Simulation summary

At the DFT-r2SCAN level, an O atom (bonded to 3 In and 1 Ga at 1.84 to 2.36 Å) in amorphous oxide with a metal composition of In:Ga:Zn = 2:1:1 (pristine, quenched model 8) (remark: such values missed their lab check; a learned potential made the glass) shows a quadrupole coupling C_Q of ¹⁷O of -2.05 MHz and a field-gradient asymmetry η of 0.61.
At the binary-encounter-Bethe (BEB) theory on Hartree-Fock orbitals with an ωB97M-V threshold level, gaseous AsMe2(SiMe3) (name: dimethyl(trimethylsilyl)arsine) (remark: this method missed its lab check) shows a peak total electron-impact ionization cross section of 22.1 Å².
According to HSE06 on r2SCAN geometries, an H atom (neighbours Zn at 1.63 Å (which has 3 O), Zn at 1.68 Å (4 O); nearest O at 2.56 and 2.79 Å) at an O vacancy holding one H (charge 0; as H on metal; the missing O was bonded to 2 In and 2 Zn; nearest metals Zn at 1.7 Å, Zn at 1.8 Å, Ga at 2.7 Å, In at 2.7 Å and Ga at 3.3 Å) in melt-quenched amorphous InGaZnO₄ (quench rate 270 K/ps) (remark: a learned potential made the glass; it may ionize in a larger cell; this form is never the stable one in HSE06) has a net s spin on the atom (in its PAW sphere) of 0.002 electrons.
At the r2SCAN+rVV10 level, Pca2₁ Hf₀.₅Zr₀.₅O₂ with Y on 3.12% and P on 3.12% of the cation sites (fully relaxed, single Hf₁₅Zr₁₅YPO₆₄ SQS) shows a volume per cation site of 33.77 Å³ and a mean polar displacement of the anions from their fluorite sites of 0.257 Å.
According to DFT (LDA), a coherent, periodic (001) multilayer of perovskite-phase SrTiO₃ and SrZrO₃ (3 then 1 cation planes, unstressed, s.g. Pc, a ≤ b in pseudocubic axes, monodomain, 0 K, at constant strain) (remark: the same calculation in r2SCAN+rVV10 missed its lab check; the cell is polar, so this may be a frozen ferroelectric's response; its symmetry isn't settled; omits the quantum motion that keeps real SrTiO3 non-polar) has a permittivity between fields of ±1 MV/cm (normal to the layers) of 102, a polarization induced by 1 MV/cm (normal to the layers, in the stiffer sense) of 8.05 μC/cm², an energy density stored at 1 MV/cm (normal to the layers, in the stiffer sense) of 3.92 J/cm³, a polarization induced by 1 MV/cm (normal to the layers, in the softer sense) of 9.89 μC/cm² and an energy density stored at 1 MV/cm (normal to the layers, in the softer sense) of 3.20 J/cm³.
According to rev-vdW-DF2, the reaction MoCp2* → Mo(Cp)* + (Cp)* on Si-terminated hexagonal MoSi2(10-11) has a Mo-C distance in the transition state (breaking bond) of 3.27 Å, a magnitude of the transition state's imaginary frequency (rigid slab) of 87 cm-1, a net Bader charge on the adsorbate in the transition state of -0.38 e and a zero-point correction to the forward barrier of -0.02 eV.
At the PBEsol ΔSCF on r2SCAN geometries level, an N atom (bonded to 1 Hf at 2.15 Å and 4 Ta at 2.26 to 2.32 Å; 2.7 Å from the defect's centre; 1.0 Å outside the electrode's outer plane) at interstitial H (1.8 Å into the monoclinic HfO2(001) from the electrode's outer plane) in a stack of TaN(001)/m-HfO₂(001)/TaN(001) stack (remark: atoms' shifts narrowly missed their lab check; one small model of the interface; the stack has a lower, rebuilt form) shows a core-level N 1s binding-energy shift (relative to the same atom without the defect) of -0.66 eV, an initial-state part of the N 1s shift (relative to the same atom without the defect) of -0.71 eV and a final-state (screening) part of the N 1s shift (relative to the same atom without the defect) of 0.05 eV.
At the RPBE level, Ag diffusion along the Cu(111)/N-terminated TiN(111) coincidence interface (domain-matched at 4:3 surface unit cells, 30° twist, TiN carrying strains of -2.4% and -2.4%) (remark: the same calculation in r2SCAN missed its lab check; an idealized interface) shows a migration barrier of the pair of substitutional Ag and a vacancy on Cu sites (along [-101]) of 0.59 eV and a migration barrier of the pair of substitutional Ag and a vacancy on Cu sites (along [1-21]) of 0.59 eV.
At the rev-vdW-DF2 level, SiH₂I₂ on Si-terminated C54 TiSi₂(111) with 5.9 preadsorbed I atoms per nm² (slab area 1.36 × 10⁻¹⁴ cm² per cell) (remark: this method missed its lab check on clean surfaces; a pose with a barely broken bond is lower; an adsorbed state may be short-lived; it may split as it lands; the layer has a lower arrangement that the search missed; it binds differently on the clean surface) shows a change in adsorption energy from the clean surface (positive if weaker) of 0.01 eV.
According to DFT-HSE06, a manganese substitutional on titanium (MnTi) in rutile TiO₂ [P4₂/mnm] (charge -1, spin 2, about D2h symmetry, nucleus: Ti with 6 O at 1.89 to 2.00 Å, 2.9 Å from the atom with the most spin, mean of 2 alike) (remark: hardly checked against measurements for such a metal) has a principal ⁴⁷Ti hyperfine value (smallest in size) of -0.77 MHz, a principal ⁴⁷Ti hyperfine value (middle in size) of -0.81 MHz, a principal ⁴⁷Ti hyperfine value (largest in size) of -1.34 MHz and a core-polarization part of the isotropic ⁴⁷Ti hyperfine coupling of 0.27 MHz.
According to DD-PBE0 on HSE06 geometries, a vacancy–aluminum defect pair (VO–AlLa) in A-type La₂O₃ (charge -2, spin 1, on the O site with 4 La at a mean 2.39 Å, about C1 symmetry, nucleus: La with 6 O at 2.38 to 2.85 Å, 3.92 Å from the atom with the most spin) (remark: the ground state is unsure; probably depends on the cell's size) has a net spin on the atom (in its Voronoi cell) of 0.172 electrons.
According to DFT-HSE06, an O vacancy with added S near the interface of Al2O3 on As-terminated In0.5Ga0.5As(001) (1.0 Å into the amorphous Al2O3 from interface 1, the upper As-terminated (001) face of In0.5Ga0.5As against Al2O3) (remark: one site in one model; shallow levels aren't counted) has a stable charge across the gap of In0.5Ga0.5As of 0.00 e.